Simulation summary

Formula  System  Functional  Remark  log10 of the first-order rate constant for reaction of the adsorbed species, in s⁻¹, at 250 °C
dehydrated surface of amorphous SiO2 bearing strained, exposed Si centers and 1.4 free OH groups per square nanometer  reaction Si3H8 → SiH2(SiH3)* + SiH3* (opening one of the surface's Si-O bonds), 10 Pa gas pressure, 1.45 nm² cell  transition-state theory on optB88-vdW//r2SCAN+rVV10  r2SCAN+rVV10 missed its lab check on sticking probabilities; one patch of a glass that a learned potential made; the slab has a lower form; with estimated vibrations  0.2
amorphous Si3N4 with 4.3 NH2 and 4.3 NH per nm²  reaction [C5H7O2]* + Hf(OtBu)4 → OtBu* + [C5H7O2]Hf(OtBu)3 (Hf(OtBu)4 = tetrakis(tert-butoxo)hafnium) at a full inhibitor layer of acetylacetone (enol) (bound by Hacac + NH2* → C5H7O2* + NH3; 3.4 per nm²), less one molecule per cell,, 1.16 nm² cell, gas at 10 Pa  transition-state theory on HSE06-D3(BJ)//r2SCAN+rVV10  not checked against measurements; crowded by its periodic images; from a constrained structure, not a true saddle; its edge-sharing tetrahedra may be unusually reactive; one patch of a glass that a learned potential made; the slab has a lower form; with estimated vibrations  -38.5